Computed values

| formula | symmetry | method | remark | E_f [eV per atom] |
|---|---|---|---|---|
| Pb3ZrSn2O9 | P4mm | MACE-MPA-0 (machine-learned potential) | doubtful: it includes the strain energy of another functional's geometry | -1.87 |
| Ge1 Si1 V2 Zr2 | P4mm, #99 | DFT (PBEsol) | - | -0.78 |